DFT results

optB88-vdW//rev-vdW-DF2 run on elementary step Si2H6* → 2SiH3* on NiSi(111) (Ni/Si-terminated) (remark: the same calculation in rev-vdW-DF2 missed its lab check) finished: activation barrier from the adsorbed reactant = 0.59 eV, energy of the transition state relative to the gas-phase reactant = 0.28 eV
rev-vdW-DF2 run on the reaction CH3CH2I* → C2H5* + I* on Rh(111) (remark: this method missed its lab check) finished: activation barrier from the adsorbed reactant = 0.39 eV, energy of the transition state relative to the gas-phase reactant = -0.95 eV
optB88-vdW//rev-vdW-DF2 run on the reaction SiH2N(C(CH3)(NCH3))(CH3)* → Me-amd* + SiH2* on Ru(0001), Me-amd: N,N'-dimethylacetamidinate (remark: the same calculation in rev-vdW-DF2 missed its lab check) finished: activation barrier from the adsorbed reactant = 0.33 eV
optB88-vdW//rev-vdW-DF2 run on decomposition of adsorbed SiHBr3 to adsorbed SiBr3 and adsorbed H on the silicon-terminated (10-11) face of hexagonal MoSi2 (remark: the same calculation in rev-vdW-DF2 missed its lab check; DFT didn't follow the whole path) finished: activation barrier from the adsorbed reactant = 0.33 eV, energy of the transition state relative to the gas-phase reactant = -0.30 eV
r2SCAN+rVV10//rev-vdW-DF2 run on formation of Ta(HCl)(NH)Cl* from Ta(NH2)Cl2* on the N-terminated (10-11) facet of ε-phase TaN (remark: the same calculation in rev-vdW-DF2 missed its lab check) finished: activation barrier from the adsorbed reactant = 2.71 eV
rev-vdW-DF2 run on reaction Ir(C2H4)(acac)* → Ir(acac)* + C2H4* on Ir(111), acac: acetylacetonate (remark: this method missed its lab check; the barrier may be too low, as DFT didn't follow the whole path) finished: activation barrier from the adsorbed reactant = 0.82 eV
r2SCAN+rVV10//rev-vdW-DF2 run on dissociation of adsorbed CH3NH into adsorbed CH3 and NH on the Si-terminated CoSi2(111) surface (remark: the same calculation in rev-vdW-DF2 missed its lab check) finished: activation barrier from the adsorbed reactant = 2.69 eV
rev-vdW-DF2 run on elementary step RuH2(PF3)4* → RuH2(PF3)3* + PF3* on the Ru/Si-terminated (110) surface of RuSi in the CsCl structure type (remark: this method missed its lab check) finished: activation barrier from the adsorbed reactant = 0.16 eV, energy of the transition state relative to the gas-phase reactant = -0.68 eV
rev-vdW-DF2 run on the reaction SiH2CH3* → CH3* + SiH2* on W(110) (remark: this method missed its lab check) finished: activation barrier from the adsorbed reactant = 1.05 eV
rev-vdW-DF2 run on dissociation of adsorbed BN into adsorbed B and N on Al-terminated RuAl(100) (remark: this method missed its lab check) finished: activation barrier from the adsorbed reactant = 2.22 eV
rev-vdW-DF2 run on HCN(ads) → CN(ads) + H(ads) on Al-terminated γ-TiAl(110) (remark: this method missed its lab check) finished: activation barrier from the adsorbed reactant = 1.00 eV, energy of the transition state relative to the gas-phase reactant = -1.53 eV
RPBE//rev-vdW-DF2 run on CH3CHCH2(ads) → CH2CHCH2(ads) + H(ads) on Si-terminated RhSi(011) (MnP type, axes b < a < c) finished: activation barrier from the adsorbed reactant = 0.74 eV, energy of the transition state relative to the gas-phase reactant = 0.49 eV
rev-vdW-DF2 run on reaction HMe-amd* → Me-amd* + H* on Al/Ir-terminated IrAl(110), HMe-amd: N,N'-dimethylacetamidine, Me-amd: N,N'-dimethylacetamidinate (remark: this method missed its lab check) finished: activation barrier from the adsorbed reactant = 0.44 eV, energy of the transition state relative to the gas-phase reactant = -1.23 eV
r2SCAN+rVV10//rev-vdW-DF2 run on dissociation of adsorbed CH3CH2CH2 into CH3CH2CH* and H* on Si-terminated Mo3Si(110) (remark: the same calculation in rev-vdW-DF2 missed its lab check) finished: activation barrier from the adsorbed reactant = 0.98 eV
RPBE//rev-vdW-DF2 run on N2* -> 2 N* on Si-terminated NiSi2(111) (remark: the surface itself rearranges; a much lower path may exist) finished: activation barrier from the adsorbed reactant = 3.25 eV, energy of the transition state relative to the gas-phase reactant = 3.29 eV
rev-vdW-DF2 run on N2(a) → 2 N(a) over Mo(110) predosed with O to 10.7 atoms/nm², 1.12 nm² cell (remark: this method missed its lab check on clean surfaces' barriers; the layer has a lower arrangement that the search missed; the barrier may be far too high, as the path may not begin at the reactant's lowest pose; the layer rearranges into a higher form than its reference, and a lower one may exist) finished: activation barrier from the adsorbed reactant = 1.16 eV, energy of the transition state relative to the gas-phase reactant = 0.49 eV, energy of the transition state less that on the clean surface, both relative to the gas = 1.48 eV
rev-vdW-DF2 run on reaction Pt(MeCp)(CH3)3* → Pt(CH3)3* + (MeCp)* on Pt(111) (remark: this method missed its lab check) finished: activation barrier from the adsorbed reactant = 0.48 eV, energy of the transition state relative to the gas-phase reactant = -0.98 eV
rev-vdW-DF2 run on reaction Ta((CH3)3CN)(N(CH3)2)3* → Ta((CH3)3CN)(N(CH3)2)2* + N(CH3)2* on Al-terminated Al3Ta(110) (remark: this method missed its lab check) finished: activation barrier from the adsorbed reactant = 0.63 eV, energy of the transition state relative to the gas-phase reactant = -1.95 eV
rev-vdW-DF2 run on reaction Ti(N(CH3)2)2(Cp)* → Ti(N(CH3)2)(Cp)* + N(CH3)2* on N/Ti-terminated TiN(100) (remark: this method missed its lab check) finished: activation barrier from the adsorbed reactant = 1.32 eV
optB88-vdW//rev-vdW-DF2 run on SiH2OCH(CH3)2(ads) → CH3CH(CH3)O(ads) + SiH2(ads) on C54-phase TiSi2(111) with Si termination (remark: the same calculation in rev-vdW-DF2 missed its lab check) finished: activation barrier from the adsorbed reactant = 0.35 eV
RPBE//rev-vdW-DF2 run on dissociation of adsorbed SiBrCH3 into SiCH3* and Br* on Si-terminated TaSi2(10-12) finished: activation barrier from the adsorbed reactant = 0.33 eV
optB88-vdW//rev-vdW-DF2 run on the reaction Ir(cod)* → Ir* + cod* on Si-terminated IrSi(011) (axes b < a < c), cod: 1,5-cyclooctadiene (remark: the same calculation in rev-vdW-DF2 missed its lab check; only an estimate, as no saddle converged) finished: activation barrier from the adsorbed reactant = 2.31 eV
optB88-vdW//rev-vdW-DF2 run on reaction Al(N(CH3)2)(acac)* → Al(acac)* + N(CH3)2* on Al-terminated θ-CuAl2(001), acac: acetylacetonate (remark: the same calculation in rev-vdW-DF2 missed its lab check) finished: activation barrier from the adsorbed reactant = 1.22 eV
optB88-vdW//rev-vdW-DF2 run on CH3N(CH2)CH2C(CH2)O* → CH2N(CH2)CH2C(CH2)O* + H* on Cu(111) (remark: the same calculation in rev-vdW-DF2 missed its lab check) finished: activation barrier from the adsorbed reactant = 0.96 eV
RPBE//rev-vdW-DF2 run on cyclo[CH(SiCl)CHCHCHCH](ads) → C5H5(ads) + SiCl(ads) over Co/Si-terminated CoSi (100) finished: activation barrier from the adsorbed reactant = 0.65 eV
optB88-vdW//rev-vdW-DF2 run on surface dissociation step CH3CN* + * → CH2CN* + H* on Al/Co-terminated CoAl(110) (remark: the same calculation in rev-vdW-DF2 missed its lab check) finished: activation barrier from the adsorbed reactant = 1.49 eV, energy of the transition state relative to the gas-phase reactant = -0.57 eV
RPBE//rev-vdW-DF2 run on the reaction CH3CH2CH2CH* → CH3CH2CH2C* + H* on Ni(111) finished: activation barrier from the adsorbed reactant = 0.10 eV
r2SCAN+rVV10//rev-vdW-DF2 run on the reaction CH3CH(CH3)NCCH2* → CH3CH(CH3)N* + CH2C* on Al/Ni-terminated NiAl(110) (remark: the same calculation in rev-vdW-DF2 missed its lab check) finished: activation barrier from the adsorbed reactant = 1.01 eV, energy of the transition state relative to the gas-phase reactant = -1.12 eV
optB88-vdW//rev-vdW-DF2 run on the reaction Al(CH3CH(CH3)O)(CH3)* → Al(CH3)* + CH3CH(CH3)O* on Al-terminated Al3Ti(110) (remark: the same calculation in rev-vdW-DF2 missed its lab check; the saddle has no imaginary mode on a rigid slab) finished: activation barrier from the adsorbed reactant = 0.55 eV